DFT results

Crystal & Symmetry & Case & Method & Remark & Result \\
\hline
Cl6K5Rb & No. 12 & +1.5% isotropic strain within the (100) plane & DFT (PBEsol) & - & m$_{h}$* (harmonic average over directions) 1.614 m_0; elastic strain energy 0.949 meV atom⁻¹; mean in-plane stress σ$_{∥}$ (positive = tensile) 0.364 GPa \\
Ga$_{6}$AlP$_{7}$ & No. 160 & uniaxially strained by +3% along [11$\bar{2}$0] & DFT (PBE) & - & m$_{h}$* (harmonic average over directions) 0.233 m_0; elastic strain energy 7.072 meV atom⁻¹; uniaxial stress (tension positive) 3.647 GPa \\
WMoO$_{4}$ & No. 8 & at 2 GPa & PBE+D3(BJ) & - & m$_{h}$* (harmonic average over directions) 0.449 m_0 \\
Cu$_{4}$AlGa$_{3}$O$_{8}$ & No. 164 & - & DFT (PBEsol) & doubtful & m$_{h}$* (harmonic average over directions) 1.750 m_0 \\
SnSi$_{5}$C$_{6}$ & No. 146 & (0001) plane strained biaxially by +1.6%, remaining dimensions unchanged & PBE+D3(BJ) & - & m$_{h}$* (harmonic average over directions) 0.611 m_0 \\
Y$_{2}$ScBN$_{4}$ & No. 8 & - & DFT (PBE) & - & m$_{h}$* (harmonic average over directions) 1.788 m_0 \\
monoclinic hafnium dioxide & - & -2.4% equibiaxial strain in (001) & DFT (PBEsol) & doubtful & m$_{h}$* (harmonic average over directions) 3.485 m_0; elastic strain energy 18.79 meV atom⁻¹ \\
TlCu$_{7}$O$_{4}$ & No. 12 & - & DFT (PBEsol) & - & m$_{h}$* (harmonic average over directions) 0.363 m_0; Voigt–Reuss–Hill shear modulus 6.59 GPa; Young's modulus (Voigt–Reuss–Hill average) 19.29 GPa; ν (Hill average) 0.463; longitudinal sound speed in the polycrystalline material 3.694 km/s \\